Computed values

Compound	Space group	Theory	Result
AgAlSi3O8	P-1	r2SCAN meta-GGA	B/G 2.78; longitudinal acoustic velocity 5.88 km s⁻¹; transverse sound velocity 2.90 km s⁻¹; average speed of sound 3.25 km s⁻¹; Debye temperature 411 K; κL,min 1.2 W/m·K
CeCd(PO4)2	I-4m2	r2SCAN meta-GGA	closest P–O contact distance 1.54 angstrom; closest Ce–O contact distance 2.32 angstrom; closest Cd–O contact distance 2.34 angstrom
Bi2MnCl8	C2/m	HSE06 hybrid DFT	calculated smallest direct band-gap energy Eg,dir 3.50 eV; calculated band gap with SOC 2.67 eV
YNi4In	F-43m	r2SCAN meta-GGA	G 58.3 GPa; E-modulus 154 GPa; ν 0.33; theoretical density 8.53 g/cm^3; bulk modulus (K) 148 GPa; universal anisotropy index A^U 0.18
TaRhIr	P63/mmc	r2SCAN meta-GGA	reflectance at a wavelength of 450 nm 54 %; reflectance at a wavelength of 550 nm 57 %; reflectance at a wavelength of 633 nm 52 %; reflectance at a wavelength of 650 nm 51 %
RbVO2(SO4)·3H2O	P21	r²SCAN shifted to the HSE06 gap	long-wavelength refractive index 1.66; ε_inf 2.77; optical constant n at 589 nm 1.69; zero-frequency electronic birefringence Δn(0) 0.114; birefringence Δn at 589 nm 0.122; Vd 35
CsLaCdSe3	Cmcm	r²SCAN+rVV10 shifted to the HSE06 gap	threshold energy for direct absorption of 1 per micrometer 3.12 eV; calculated energy difference ΔE (absorption onset minus band gap) 0.08 eV; threshold energy for direct absorption of 10 per micrometer 3.68 eV; direct absorption coefficient at 589 nm 0.00 per μm; ideal solar cell efficiency η (thickness L = 0.5 μm, direct absorption) 3.3 %
LiAsO2	P21/c	r²SCAN+rVV10	conduction-band mass along the layers 1.4 m_0; electron effective mass for density of states calculations 4.8 m_0; effective conduction band density of states (300 K) 2.7e+20 cm^-3; energy difference between the first and second conduction bands 0.00 eV; hole effective mass 2.6 m_0; in-plane mh* 8.5 m_0
RbTl(CO3)2	C2/c	r2SCAN meta-GGA	electron band mass 0.68 m_0
CaMgAu4Sn2	R-3m	r2SCAN meta-GGA	E_form -0.46 eV atom⁻¹
Mg2Pt5CuB2	P4/mbm	r2SCAN meta-GGA	real dielectric function ε1(633 nm) -2.2; dielectric loss factor ε″ at 633 nm wavelength 20
CaNiAl3	I4mm	r2SCAN meta-GGA	magnitude of e²qQ/h at the Ni site 3.39 MHz; maximum nickel nuclear quadrupole resonance (NQR) frequency 1.70 MHz
Y4Fe3B6	C2/m	r2SCAN meta-GGA	electronic density of states at the Fermi level N(EF) 0.28 per eV per atom
Na3CuSb3	C2/m	r²SCAN+rVV10	partial DOS of Cu 3d states at EF per eV and Cu atom 0.14; partial DOS of Sb 5s states at EF per eV and Sb atom 0.015; partial DOS of Sb 5p states at EF per eV and Sb atom 0.43
C13H13NO2	P21	r²SCAN+rVV10 shifted to the HSE06 gap	long-wavelength refractive index 1.77; ε_inf 3.13; optical constant n at 589 nm 1.82; zero-frequency electronic birefringence Δn(0) 0.190; birefringence Δn at 589 nm 0.217; Vd 20
BaRhPtGe2	I-4m2	r2SCAN meta-GGA	atomic volume 22.0 Å³/atom
Y5GeP4	I4/m	r2SCAN meta-GGA	Y 4d orbital occupancy per atom 2.0; Ge 4s orbital occupancy per atom 1.4; centroid of the occupied Ge 4s PDOS (EF = 0) -7.56 eV; Ge 4p orbital occupancy per atom 3.1; centroid of the occupied Ge 4p PDOS (EF = 0) -1.01 eV; P 3p orbital occupancy per atom 4.0
Na3EuI6	C2	r²SCAN+rVV10	Eu 5d orbital occupancy per atom 1.7; Eu 4f orbital occupancy per atom 6.5; normalized first moment of the occupied Eu 4f projected density of states about the VBM -0.91 eV; I 5p orbital occupancy per atom 5.5; normalized first moment of the occupied I 5p projected density of states about the VBM -1.12 eV
TlAgTeCl6	P312	r²SCAN+rVV10	closest Te–Cl contact distance 2.56 angstrom; closest Ag–Cl contact distance 2.73 angstrom; closest Tl–Cl contact distance 3.13 angstrom
NiTa2O6	P321	r²SCAN+U	slope of ln(magnetic moment) vs. ln(volume) 0.03; bulk modulus (K) 226 GPa
Rb2PuZrTe4	P2/m	r²SCAN+rVV10	average Bader volume per Rb atom 29.4 Å^3; average Bader volume per Pu atom 23.4 Å^3; average Bader volume per Zr atom 16.8 Å^3; average Bader volume per Te atom 46.4 Å^3
La2AgSn8	P4/mmm	r2SCAN meta-GGA	abs. cross section per particle volume (small sphere in water, 400–700 nm) 14 μm²/μm³; abs. cross section per particle volume (small sphere in water, 700–1350 nm) 2.3 μm²/μm³
FeCo14Ga	Cmmm	r2SCAN meta-GGA	atomic volume 11.2 Å³/atom
Ca2NpVO6	P21/c	r²SCAN+U	average Bader volume per Ca atom 11.7 Å^3; average Bader volume per Np atom 14.8 Å^3; average Bader volume per V atom 7.9 Å^3; average Bader volume per O atom 13.4 Å^3